Simulation summary

BiSF (P3m1) was studied in PET-MAD-S 1.6+D3(BJ) (machine-learned potential), where its arithmetic mean of the Voigt and Reuss shear moduli equals 19.37 GPa, its Young's modulus (Voigt–Reuss–Hill average) equals 50.20 GPa, its total-energy difference E − E_Pnma equals 75.02 meV atom⁻¹ and its ν_H equals 0.296. Ta3Pt5 (Cmmm) was studied in PET-OMat-S (machine-learned potential), where its arithmetic mean of the Voigt and Reuss shear moduli equals 95.98 GPa, its Young's modulus (Voigt–Reuss–Hill average) equals 253.3 GPa, its ν_H equals 0.320, its aggregate compressional wave velocity V_P equals 4.319 km s⁻¹, its v_t (polycrystal) equals 2.224 km s⁻¹ and its θ_D from elastic constants equals 292.8 K. Within EAM (force field), Ni3Pd (I4/mmm) is found to have an arithmetic mean of the Voigt and Reuss shear moduli of 61.12 GPa, a Young's modulus (Voigt–Reuss–Hill average) of 162.3 GPa, a C11 of 201.5 GPa, a C12 of 136.1 GPa, a C13 of 133.7 GPa and a C33 of 204.4 GPa. Sn5SiGe6 (P3m1) was studied in GFN1-xTB (tight binding), where its arithmetic mean of the Voigt and Reuss shear moduli equals 22.41 GPa, its Young's modulus (Voigt–Reuss–Hill average) equals 60.02 GPa, its C11 equals 92.07 GPa, its C12 equals 49.62 GPa, its C13 equals 42.57 GPa and its C33 equals 107.3 GPa.